Calculated properties

formula, symmetry, theory, calculated energy band gap [eV]
lithium tantalum nitride LiTaN₂, "I-42d, tetragonal", HSE, 3.0
ZrTi5O6, P-62m, PBEsol+DMFT, 0.0
ordered LaAg₃Al₀.₅Ga₁.₅, "P-6m2, hexagonal", vdW-DF3-opt1, 0.0
strontium tin sulfide SrSnS₂, "R-3m, rhombohedral", GW (G₀W₀@PBE), 2.0